r²SCAN gives ScGa (Cmmm) a Bader volume averaged over Sc sites of 12.4 Å3 and a Bader volume averaged over Ga sites of 24.8 Å3.

r²SCAN gives Sr2CuRhO6 (I4/m) a Bader volume averaged over Sr sites of 15.4 Å3, a Bader volume averaged over Cu sites of 7.9 Å3, a Bader volume averaged over Rh sites of 9.7 Å3 and a Bader volume averaged over O sites of 11.9 Å3.

r²SCAN gives YRh4Sn (F-43m) a Bader volume averaged over Y sites of 13.9 Å3, a Bader volume averaged over Rh sites of 17.1 Å3 and a Bader volume averaged over Sn sites of 19.5 Å3.

r2SCAN+U gives Y2MgNiO6 (R-3) a Bader volume averaged over Y sites of 12.3 Å3, a Bader volume averaged over Mg sites of 4.2 Å3, a Bader volume averaged over Ni sites of 6.3 Å3 and a Bader volume averaged over O sites of 11.8 Å3.

r2SCAN+rVV10 predicts that Cs3NaU3S8 (R-3m) has a Bader volume averaged over Cs sites of 37.4 Å3, a Bader volume averaged over Na sites of 9.2 Å3, a Bader volume averaged over U sites of 19.9 Å3 and a Bader volume averaged over S sites of 33.2 Å3.

r²SCAN gives CaMg2Ag4Zn (R-3m) a Bader volume averaged over Ca sites of 14.9 Å3, a Bader volume averaged over Mg sites of 7.4 Å3, a Bader volume averaged over Ag sites of 28.5 Å3 and a Bader volume averaged over Zn sites of 15.1 Å3.

r2SCAN+rVV10 predicts that K3AcSc2Te6 (C2/m) has a Bader volume averaged over K sites of 22.6 Å3, a Bader volume averaged over Sc sites of 12.4 Å3, a Bader volume averaged over Ac sites of 26.9 Å3 and a Bader volume averaged over Te sites of 50.1 Å3.

r²SCAN predicts that Y3MgIn2 (P4/mmm) has a Bader volume averaged over Y sites of 19.9 Å3, a Bader volume averaged over Mg sites of 26.4 Å3 and a Bader volume averaged over In sites of 37.0 Å3.

r²SCAN gives SrUS3 (Pnma) a Bader volume averaged over Sr sites of 18.4 Å3, a Bader volume averaged over U sites of 19.6 Å3 and a Bader volume averaged over S sites of 28.1 Å3.

r²SCAN predicts that Mn2Pd4Au3 (C2/m) has a Bader volume averaged over Mn sites of 11.0 Å3, a Bader volume averaged over Pd sites of 16.2 Å3 and a Bader volume averaged over Au sites of 18.3 Å3.

r²SCAN gives La2Pd6Al (R-3m) a Bader volume averaged over La sites of 20.2 Å3, a Bader volume averaged over Pd sites of 20.7 Å3 and a Bader volume averaged over Al sites of 7.0 Å3.

r²SCAN predicts that TlYP2S6 (P21) has a Bader volume averaged over Tl sites of 30.8 Å3, a Bader volume averaged over Y sites of 14.8 Å3, a Bader volume averaged over P sites of 10.7 Å3 and a Bader volume averaged over S sites of 28.8 Å3.